r2SCAN meta-GGA run on Cu7Se4 [No. 62], temperature: 600, phases: crystal finished: mean atomic volume of the crystalline phase from first-principles MD at 600 K = 17.88 Å³ per atom
r2SCAN meta-GGA run on Rb14Si4Te3F24 [No. 146], temperature: 600, phases: crystal finished: mean atomic volume of the crystalline phase from first-principles MD at 600 K = 25.78 Å³ per atom